Computed values

| Compound | Symmetry | Case | Method | Result |
|---|---|---|---|---|
| RuAl | Pm-3m | step along [1-10] on the (110) surface, unreconstructed, one layer high, from the vicinal (2 2 -1) surface with terraces 6.0 Å wide, second lowest-energy edge termination in PBEsol at midway chemical potentials, whose least coordinated atom is Ru with 7 neighbours, with 0.5 fewer Al atoms per period than the crystal and its terraces would have, for the Ru atom with 7 neighbours within 3.09 Å | DFT-PBEsol | outward displacement from the bulk position normal to the vicinal surface -0.33 Å; average bond length change relative to bulk -5.6 %; ε$_{d}$ − E$_{F}$ (occupied states only) -1.97 eV |
| molybdenum | Im-3m, cubic | step running along the [010] direction on the (100) facet, unreconstructed, one layer high, from the vicinal (301) surface with terraces 4.7 Å wide, for the Mo atom with 11 neighbours within 3.25 Å | DFT-PBEsol | outward displacement from the bulk position normal to the vicinal surface 0.00 Å; average bond length change relative to bulk -1.0 %; ε$_{d}$ − E$_{F}$ (occupied states only) -2.50 eV |
| (211)-oriented barium difluoride surface | Fm-3m, cubic | fluorite-type structure, 16.4 Å slab, relaxed in the 1×1 cell, cut between atomic planes 1.26 Å apart, with Ba and F outermost on both sides, for the F atom 2.39 Å below the outermost atom | DFT-r2SCAN | atomic displacement along the outward surface normal from the bulk-truncated position -0.11 Å; in-plane shift Δr$_{∥}$ from the bulk lattice site 0.13 Å; QTAIM atomic charge -0.86 e; shortest F-Ba interatomic distance 2.591 Å |
| cobalt disilicide | - | densely packed, square-faceted A step on the (111) facet, fluorite structure, unreconstructed, terrace ending in a whole Si-Co-Si layer, one layer high, from the vicinal (112) surface with terraces 8.7 Å wide, lowest-energy edge termination in PBEsol at midway chemical potentials, whose least coordinated atom is Si with 5 neighbours, with 1 more Si atom per period than the crystal and its terraces would have, mean over the Co atoms with 7 neighbours within 2.76 Å | DFT-PBEsol | outward displacement from the bulk position normal to the vicinal surface 0.02 Å; average bond length change relative to bulk -0.9 %; ε$_{d}$ − E$_{F}$ (occupied states only) -2.31 eV |
| Cu | Fm-3m | open step along [11-2] on the (111) surface, unreconstructed, one layer high, from the vicinal (243) surface with terraces 7.6 Å wide, for the Cu atom with 8 neighbours within 3.03 Å | DFT-PBEsol | outward displacement from the bulk position normal to the vicinal surface -0.09 Å; average bond length change relative to bulk -1.2 %; ε$_{d}$ − E$_{F}$ (occupied states only) -2.52 eV |
| nickel monoaluminide | Pm-3m, cubic | step running parallel to [011] on Al-terminated (100) terraces, unreconstructed, one layer high, from the vicinal (2 -1 1) surface with terraces 4.0 Å wide, lowest-energy edge termination in PBEsol at midway chemical potentials, whose least coordinated atom is Al with 6 neighbours, stoichiometric, for the Al atom with 13 neighbours within 2.98 Å | DFT-PBEsol | outward displacement from the bulk position normal to the vicinal surface -0.02 Å; average bond length change relative to bulk -0.5 % |
| TiN | Fm-3m | open step along [11-2] on the N-ended (111) surface, unreconstructed, one layer high, from the vicinal (375) surface with terraces 7.4 Å wide, lowest-energy edge termination in PBEsol at midway chemical potentials, whose least coordinated atom is N with 3 neighbours, with 1 fewer N atom per period than the crystal and its terraces would have, mean over the N atoms with 3 neighbours within 2.53 Å | DFT-PBEsol | outward displacement from the bulk position normal to the vicinal surface -0.17 Å; average bond length change relative to bulk -9.0 % |
| (111)-oriented columbium carbide surface | Fm-3m, cubic | 15.5 Å slab, relaxed in the 1×1 cell, cut between atomic planes 1.29 Å apart, with C outermost on one side and Nb on the other, on the side cut with C outermost, for the outermost C atom | DFT-r2SCAN | atomic displacement along the outward surface normal from the bulk-truncated position -0.20 Å; in-plane shift Δr$_{∥}$ from the bulk lattice site 0.00 Å; QTAIM atomic charge -1.18 e; shortest C-Nb interatomic distance 2.066 Å |
| elemental ruthenium | P6$_{3}$/mmc, hexagonal | step running along the [0001] direction on the (10-10) facet, unreconstructed, terrace ending in a close pair of planes, one layer high, from the vicinal (4-1-30) surface with terraces 9.4 Å wide, lowest-energy edge termination in PBEsol, whose least coordinated atom is Ru with 7 neighbours, mean over the Ru atoms with 11 neighbours within 3.15 Å | DFT-PBEsol | outward displacement from the bulk position normal to the vicinal surface 0.01 Å; average bond length change relative to bulk -0.7 %; ε$_{d}$ − E$_{F}$ (occupied states only) -3.23 eV |
| (311)-oriented iridium surface | Fm-3m, cubic | 16.2 Å slab, relaxed in the 1×1 cell, cut between atomic planes 1.16 Å apart, for the outermost Ir atom | DFT-r2SCAN | atomic displacement along the outward surface normal from the bulk-truncated position -0.19 Å; in-plane shift Δr$_{∥}$ from the bulk lattice site 0.05 Å; QTAIM atomic charge -0.07 e; minimum Ir-Ir distance 2.594 Å |
| nickel disilicide | - | close-packed B-type step (triangular microfacet) on the (111) surface, fluorite structure, unreconstructed, terrace ending in a whole Si-Ni-Si layer, one layer high, from the vicinal (221) surface with terraces 11.0 Å wide, third lowest-energy edge termination in PBEsol at midway chemical potentials, whose least coordinated atom is Si with 4 neighbours, with 1 more Si atom per period than the crystal and its terraces would have, for the Ni atom with 7 neighbours within 2.80 Å | DFT-PBEsol | outward displacement from the bulk position normal to the vicinal surface -0.02 Å; average bond length change relative to bulk -0.2 %; ε$_{d}$ − E$_{F}$ (occupied states only) -3.13 eV |
| tungsten silicide | - | step running along the [001] direction on the (110) facet, C11b structure, unreconstructed, one layer high, from the vicinal (530) surface with terraces 9.1 Å wide, mean over the W atoms with 8 neighbours within 3.13 Å | DFT-PBEsol | outward displacement from the bulk position normal to the vicinal surface -0.11 Å; average bond length change relative to bulk -1.2 %; ε$_{d}$ − E$_{F}$ (occupied states only) -2.38 eV |